Calculated properties

Task: estimate the r²SCAN+rVV10 result for a stepped Cu(100) surface with a single Co adatom at a close-packed step.
Answer: nearest-neighbour distance to Cu at the foot of the step 2.39 Å, atoms-in-molecules (Bader) charge at the step foot 0.18 e and Hirshfeld local magnetic moment magnitude at the bottom of the step 2.08 Bohr magnetons